Calculated properties

* GaZnTi in P63/mmc, cadmium atom occupying a zinc lattice site (Cd_{Zn}), Cd doping level: 8.33%: r²SCAN a-axis length 4.222 Å, lattice constant c 5.939 Å, average nearest-neighbor distance at the 3-coordinate dopant site 2.514 Å, relative change in volume per atom 1.410 %